Computed values

revM06 predicts that MgSSeZn (space group Pm) has a theoretical widest gap near the Fermi level of 4.648 eV and a theoretical gap between filled and empty levels of 4.648 eV.
HSE predicts that Mg2ZnO3 (space group P2/m) has a formation energy of -2.38 eV per atom.
HSE03+SOC predicts that the (11-20) surface of GaAl3PSb3 (space group R3m) (6.4 Å film) has a theoretical band gap of 0.51 eV.
HSE predicts that Pb4SnSSe4 (space group C2/m) has a lattice constant a of 14.31 Å, a lattice constant b of 4.312 Å, a lattice constant c of 10.57 Å, a density of 7.580 g/cm³, a mean distance to the nearest neighbour of 3.011 Å and a β of the conventional cell of 119.5 °.
HSE12s gives V6CrMo4In (space group Imm2) a theoretical band gap of 0.00 eV.
HSE predicts that a neutral Zn vacancy in Zn2Si3O8 (space group C2/m) (26-atom cell, from the pure elements) (remark: doubtful: it includes the strain energy of another functional's geometry) has a formation energy of 5.96 eV.
r²SCAN+D3(BJ) predicts that the (110) surface plane of AgNbZr$_2$ (space group P4/mmm) (film thickness 9.6 Å) has a work function of 4.07 eV.
WC predicts that a tantalum atom occupying a titanium lattice site in Al$_7$Ti (space group P2/m) (1-in-4 replacement) (remark: doubtful: it includes the strain energy of another functional's geometry) has a substitution energy of 0.46 eV.